At the MACE-MPA-0 (machine-learned potential) level, trigonal ordered Al0.5Ga0.5P [P3m1] shows a volume of 20.9 Å³ per atom. According to LDA, rhombohedral ordered Cd0.5Zn0.5Se0.5Te0.5 [R3m] (remark: doubtful: it includes the strain energy of another functional's geometry) has a formation energy of -0.28 eV per atom. According to PBE, tetragonal CaF2 (calcium difluoride) [P4_2/mnm] has a hole mass (harmonic mean over directions) of 4.762 m_e. At the HSE06@PBE level, hexagonal MgCd2S3 [P6_3mc] (3 GPa) shows a calculated smallest direct gap of 2.698 eV. According to PBEsol, rhombohedral NaCuBr2 [R-3m] has a volume of 21.7 Å³ per atom. At the PBEsol level, rhombohedral ordered LiTa0.5Nb0.5O3 [R3] (R3 configuration, 100% heteroatomic pairs) shows a calculated band gap of 3.48 eV. At the PBE level, tetragonal Ba2MnNiO6 [P4/mmm] (+1% uniaxial strain parallel to [110]) shows a calculated band gap of 0.00 eV. At the MACE-MPA-0 (machine-learned potential) level, tetragonal VFe2Co [P4/mmm] (+0.75% uniaxial strain parallel to [100]) shows a volume of 11.9 Å³ per atom.